r2SCAN+rVV10 run on antipolar orthorhombic Pbca ZrO₂ with a cerium cation fraction of 12.5%, clamped to the polar phase's (001) plane at +2% biaxial strain, in its own lowest orientation, one quasi-random Zr28Ce4O64 cell finished: cell volume normalised by the number of cation sites = 35.31 Å3, half the trace of the in-plane stress tensor (tensile positive) = 6.9 GPa
r2SCAN+rVV10 run on Ge+Ti co-substituted ZrO₂ with the tetragonal P42/nmc structure (cation-site fractions: 6.25% Ge, 6.25% Ti), stress-free, one quasi-random Zr28Ge2Ti2O64 cell finished: cell volume normalised by the number of cation sites = 33.37 Å3
r2SCAN+rVV10 run on polar o-ZrO₂ with 6.25% of the cations replaced by Sn, (001) film at +2% biaxial strain, one quasi-random Zr30Sn2O64 cell, lowest unconstrained path found for polarization reversal in 32 formula units finished: volume per cation site (TS) = 35.10 Å3, calculated E_gap (at the transition state) = 4.34 eV
r2SCAN+rVV10 run on polar orthorhombic (Pca21) ZrO2 with La on 9.38% of the cation sites and V on 9.38% of the cation sites, stress-free, one quasi-random Zr26La3V3O64 cell, uniform polarization reversal with the polar and spacer layers swapping roles (remark: the polar phase is strongly distorted) finished: volume per cation site (TS) = 35.25 Å3, calculated E_gap (at the transition state) = 2.45 eV
r2SCAN+rVV10 run on Al/Ta co-substituted Pca2₁ HfO₂ (Al on 6.25% of cation sites, Ta on 6.25% of cation sites), clamped to the polar phase's (001) plane at +2% biaxial strain, in its own lowest orientation, one quasi-random Hf28Al2Ta2O64 cell finished: cell volume normalised by the number of cation sites = 33.43 Å3, half the trace of the in-plane stress tensor (tensile positive) = 4.9 GPa
r2SCAN+rVV10 run on ZrO₂ in the antipolar Pbca structure, dual-substituted on the cation sublattice with 6.25% Mg and 6.25% Mo, stress-free, one quasi-random Zr28Mg2Mo2O64 cell finished: cell volume normalised by the number of cation sites = 33.24 Å3
r2SCAN+rVV10 run on wurtzite ZnS with Mg on 25% of the cation sites, stress-free, one quasi-random Zn36Mg12S48 cell, uniform polarization reversal through the layered hexagonal structure finished: volume per cation site (TS) = 39.55 Å3, saddle-point c/a ratio = 1.398, calculated E_gap (at the transition state) = 2.07 eV
r2SCAN+rVV10 run on polar orthorhombic (Pca21) HfO2 with Sn on 6.25% of the cation sites, (111) film at 0% biaxial strain, one quasi-random Hf30Sn2O64 cell, lowest unconstrained path found for polarization reversal in 32 formula units finished: volume per cation site (TS) = 33.44 Å3, calculated E_gap (at the transition state) = 4.46 eV